Simulation summary

At the HSE06 with r²SCAN's spin-orbit shift level, 1L-MoTe2/1L-BiClTe shows a calculated lower sheet's gap of 1.54 eV and a calculated upper sheet's gap of 1.37 eV.
According to DFT-r2SCAN, Ti6C5 [C2/m, monoclinic] has a volume of 11.1 Å³/atom.
At the r²SCAN+rVV10 with HSE06 band edges level, ZnO(11-20) with a LaCuO3(01-12) overlayer (remark: this method failed a lab check: a barrier's change between two metals on one substrate) shows an electron barrier of 0.922 eV and a hole barrier of 1.60 eV.
According to r²SCAN+rVV10, Al(001) on SrF2(110) (fluorite structure) (remark: this method failed a lab check: a work of adhesion's change between two substrates) has a work of separation of 0.490 J/m², a work of adhesion (at most twice the metal's surface energy) of 0.491 J/m² and a contact angle of 126 degrees.
At the r²SCAN+rVV10 level, CoAl(110) on HfO2(001) (baddeleyite structure) (remark: this method failed a lab check: a work of adhesion's change between two substrates) shows a work of separation of 1.60 J/m², a work of adhesion (at most twice the metal's surface energy) of 1.60 J/m² and a contact angle of 114 degrees.
According to r²SCAN+rVV10 with HSE06 band edges, Fm-3m Ir(110) on R-3m YOF(0001), fit 2 (remark: this method failed a lab check: a barrier's change between two metals on one substrate) has an electron barrier of 3.28 eV and a hole barrier of 3.38 eV.
According to r²SCAN+rVV10, In(001)/TaC(100), coincidence cell 2 has a work of separation of 1.11 J/m², a shortest distance across of 2.66 Å and a contact potential of 0.392 eV.
According to DFT-r2SCAN, BaIr on amorphous HfO2 (remark: a learned potential made the glass; this method failed a lab check: effective work function on HfO₂) has an effective work function of 3.29 eV.
According to r²SCAN+rVV10 with HSE06 band edges, a Ba4As2O(101)/CsCuO(010) stack, coincidence cell 3 has a valence offset (film less substrate) of 1.51 eV and a conduction offset (film less substrate) of 0.452 eV.
According to r²SCAN+rVV10 with HSE06 band edges, Fm-3m Al(110) on P-1 Ca2V2O7(101), fit 3 (remark: this method failed a lab check: a barrier's change between two metals on one substrate) has an electron barrier of 0.655 eV and a hole barrier of 3.85 eV.
According to r²SCAN+rVV10, LaCu2(0001)/PbO(100) (remark: this method failed a lab check: work of separation) has a work of separation of 0.710 J/m².
At the HSE06+SOC level, the ZnO/Mg0.3125Cd0.25Zn0.4375O heterojunction, strained to ZnO (0001) shows an electron barrier from the first layer into the second of -0.180 eV, a calculated first layer's gap of 2.47 eV and a calculated second layer's gap of 2.48 eV.
According to DFT-r2SCAN, NiB4 [R-3m, rhombohedral] has a density of 4.65 g/cm³, an energy above competing phases of 65 meV/atom, a cohesive energy of 5.92 eV/atom and a states at Fermi level of 0.16 per eV per atom.
According to r²SCAN+rVV10, Ni3P(110)/ScPdSb(110) (remark: this method failed a lab check: work of separation) has a work of separation of 2.18 J/m².
According to r²SCAN+rVV10 with HSE06 band edges, Fm-3m Cu(111) on P-3m1 MgO2H2(0001) (remark: this method failed a lab check: a barrier's change between two metals on one substrate) has an electron barrier of 4.67 eV and a hole barrier of 1.87 eV.
At the r²SCAN+rVV10 with HSE06 band edges level, the Pd(100)/single-layer SnO contact (remark: the sheet didn't stay whole; this method failed a lab check: a barrier's change between two contacts, against spectra) shows an electron barrier of 2.04 eV and a hole barrier of 1.95 eV.
At the r²SCAN+rVV10 level, Zn2Sn2Sb3N [C2, monoclinic] shows a work of adhesion to MgO(001) by r2SCAN+rVV10 of 0.29 J/m², an energy of the interface with MgO(001) by r2SCAN+rVV10 of 1.51 J/m² and a wetting ratio with MgO(001) by r2SCAN+rVV10 of 0.27.
At the r²SCAN+rVV10 with HSE06 band edges level, Pm-3m KZnF3(100) on Fd-3m Si(110), fit 2 shows a valence offset (film less substrate) of -2.69 eV and a conduction offset (film less substrate) of 2.57 eV.
At the r²SCAN+rVV10 level, TbTe(100)/ZnSnAs2(100) shows a shortest distance across of 2.99 Å and an interface dipole of -0.731 eV.
According to DFT-r2SCAN, ZnTe(001) with a Zr5Si3 overlayer has an interface energy of 0.246 J/m².
At the r²SCAN+rVV10 level, ScNbO4(110)/MgSiN2(010), coincidence cell 2 shows a work of separation of 2.00 J/m², a shortest distance across of 1.69 Å and an interface dipole of -0.621 eV.
According to r²SCAN+rVV10, P21/c SrNb2O6(011) on P4mm BaTiO3(100) has a work of separation of 1.39 J/m², a shortest distance across of 1.89 Å and an interface dipole of -1.58 eV.
According to r²SCAN+rVV10 with HSE06 band edges, a CdZnTe2(100) [zincblende (110)]/cubic LaAlO3(110) stack has a valence offset (film less substrate) of 2.66 eV and a conduction offset (film less substrate) of -0.675 eV.
According to r²SCAN+rVV10, cubic C(100)/TeO3(01-12) has a work of separation of 2.45 J/m², a shortest distance across of 1.35 Å and an interface dipole of -3.81 eV.